Task: estimate the PBE result for CsBiO2 in C2/c (on the lattice of RbBiO2).
Answer: frequency of the lowest Γ-point optical mode (negative values denote imaginary frequencies) 47.31 cm^-1

Task: estimate the PET-OMat-S (machine-learned potential) result for WSiC2 in P63mc.
Answer: frequency of the lowest Γ-point optical mode (negative values denote imaginary frequencies) 57.33 cm^-1

Q: What does MACE-MPA-0 (machine-learned potential) give for MgPb in Pmma (remark: doubtful)?
A: The frequency of the lowest Γ-point optical mode (negative values denote imaginary frequencies) is 16.57 cm^-1.

Task: estimate the PBEsol result for Sn2Ge3SiN8 in Cm (+1.5% biaxial strain in the (001) plane).
Answer: frequency of the lowest Γ-point optical mode (negative values denote imaginary frequencies) 121.0 cm^-1

Task: estimate the vdW-DF-cx result for Zn2STe in R3m (+2.25% uniaxial strain along [0001]).
Answer: frequency of the lowest Γ-point optical mode (negative values denote imaginary frequencies) 46.65 cm^-1

Q: What does LDA give for Li2BiCl5 in I4/m?
A: The frequency of the lowest Γ-point optical mode (negative values denote imaginary frequencies) is -89.40 cm^-1.

Q: What does r²SCAN+D3(BJ) give for WSeTe in P-6m2 (-1.5% biaxial strain in the (0001) plane)?
A: The frequency of the lowest Γ-point optical mode (negative values denote imaginary frequencies) is 22.65 cm^-1.

Task: estimate the PBE+D3(BJ) result for HfSSe in P2/m (+3% biaxial strain in the (100) plane, other dimensions held).
Answer: frequency of the lowest Γ-point optical mode (negative values denote imaginary frequencies) 52.34 cm^-1